| Formula | Space group | System | Method | Lattice constant a [Å] | Lattice constant c [Å] | Density [g/cm³] | Mean distance to the nearest neighbour [Å] | Shortest distance from O to its first shell of neighbours [Å] | Longest distance from O to its first shell of neighbours [Å] |
|---|---|---|---|---|---|---|---|---|---|
| ordered Ba<sub>0.5</sub>Sr<sub>0.5</sub>HfO<sub>3</sub> | P4/mmm | +1.5% biaxial strain parallel to (001) | GGA-PBEsol | 4.187 | 8.196 | 7.835 | 2.237 | 2.024 | 2.094 |